crystal; case; method; remark; maximum energy along the proposed reaction path, relative to the gas-phase reactant [eV]
surface reaction Al(CH₃)₃(ads) → Al(CH₃)₂(ads) + CH₃(ads) on Al/Co-terminated CoAl(110) with preadsorbed Co at a coverage of 17.6 nm⁻²; simulation cell of 0.91 nm² in the surface plane; optB88-vdW//rev-vdW-DF2; "the same calculation in rev-vdW-DF2 missed its lab check on clean surfaces' barriers; no saddle, as the path falls straight to the products; a reactant or product has no intact minimum; DFT didn't follow the whole path; further bonds break past the saddle"; -0.90
the reaction SiH(CH3)3* → Si(CH3)3* + H* on Ru(0001) precovered with 1.3 hfac per nm²; 1.59 nm² cell, hfac: hexafluoroacetylacetonate; optB88-vdW//rev-vdW-DF2; "the same calculation in rev-vdW-DF2 missed its lab check on clean surfaces' barriers; any barrier to entering the layer is left out; no saddle was found on the path"; -1.40
the reaction H2O2* → 2 OH* on Mo(110); -; rev-vdW-DF2; "this method missed its lab check; no saddle, as the path falls straight to the products; a reactant or product has no intact minimum"; -0.87
reaction AlH3(N(CH3)3)* → AlH3* + N(CH3)3* on Al-terminated Al3Ti(110) precovered with 3.6 N(CH3)2 per nm²; simulation cell of 1.4 nm² in the surface plane; r2SCAN+rVV10//rev-vdW-DF2; "the same calculation in rev-vdW-DF2 missed its lab check on clean surfaces' barriers; getting through the layer probably has a higher barrier; no saddle, as the path falls straight to the products; the top lies below the separated reactants or products"; -0.79